GdHfN<sub>2</sub> (R-3m)
functional: DFT (r2SCAN)
density of states within about 0.2 eV of the Fermi energy: 0.241 states/eV per atom
mean Fermi velocity ⟨v<sub>F</sub>⟩: 7.967 10⁵ m/s
DOS spin polarization near E<sub>F</sub>: -4.18 %
largest local spin magnetic moment μ<sub>spin</sub>: 6.788 μB

NiAs-type IrSn (P6<sub>3</sub>/mmc), pressurized to 12 GPa
functional: DFT (PBEsol)
density of states within about 0.2 eV of the Fermi energy: 0.356 states/eV per atom
mean Fermi velocity ⟨v<sub>F</sub>⟩: 8.446 10⁵ m/s

Ti<sub>4</sub>IrNi<sub>3</sub> (R-3m)
functional: hybrid DFT (HSE06)
density of states within about 0.2 eV of the Fermi energy: 0.742 states/eV per atom

Au3AgIn3Sb2 (I-4m2), -3% biaxial strain in the (110) plane
functional: DFT (r2SCAN)
density of states within about 0.2 eV of the Fermi energy: 0.273 states/eV per atom
mean in-plane stress σ<sub>∥</sub> (positive = tensile): -2.030 GPa

Pd<sub>7</sub>Au<sub>2</sub> (P-31m)
functional: LDA (VWN)
density of states within about 0.2 eV of the Fermi energy: 1.605 states/eV per atom

Zr<sub>4</sub>SnC<sub>2</sub>Se (P-6m2), (0001) biaxial strain, ε = -0.75%
functional: DFT (r2SCAN)
density of states within about 0.2 eV of the Fermi energy: 0.344 states/eV per atom
energy difference ΔE with respect to the unstrained lattice: 1.674 meV atom⁻¹
mean in-plane stress σ<sub>∥</sub> (positive = tensile): -2.077 GPa

CrB-type scandium monosilicide, +3% (100) biaxial strain, out-of-plane dimension fixed
functional: hybrid DFT (HSE06)
density of states within about 0.2 eV of the Fermi energy: 0.401 states/eV per atom
mean Fermi velocity ⟨v<sub>F</sub>⟩: 5.986 10⁵ m/s

YB (Cmcm)
functional: DFT (PBEsol)
density of states within about 0.2 eV of the Fermi energy: 0.663 states/eV per atom
mean Fermi velocity ⟨v<sub>F</sub>⟩: 4.011 10⁵ m/s
Voigt–Reuss–Hill shear modulus: 49.51 GPa
isotropic Young's modulus in the Voigt–Reuss–Hill (VRH) scheme: 120.5 GPa
isotropic Poisson ratio (VRH): 0.217
longitudinal wave velocity of the polycrystalline aggregate: 5.420 km s⁻¹

SrMg<sub>2</sub>Hg<sub>6</sub> (Immm)
functional: HSE03
density of states within about 0.2 eV of the Fermi energy: 0.320 states/eV per atom

Ti<sub>3</sub>Rh<sub>2</sub>Cu<sub>2</sub>Al (Pmm2)
functional: DFT (PBEsol)
density of states within about 0.2 eV of the Fermi energy: 0.866 states/eV per atom

Ba<sub>2</sub>SrRuSe<sub>6</sub> (R-3)
functional: DFT (r2SCAN)
density of states within about 0.2 eV of the Fermi energy: 0.539 states/eV per atom
DOS spin polarization near E<sub>F</sub>: -11.80 %
largest local spin magnetic moment μ<sub>spin</sub>: 1.596 μB

Cr<sub>3</sub>Rh<sub>4</sub> (I4/mmm), (001) biaxial strain, ε = +3%
functional: DFT (r2SCAN)
density of states within about 0.2 eV of the Fermi energy: 1.141 states/eV per atom
mean in-plane stress σ<sub>∥</sub> (positive = tensile): 10.50 GPa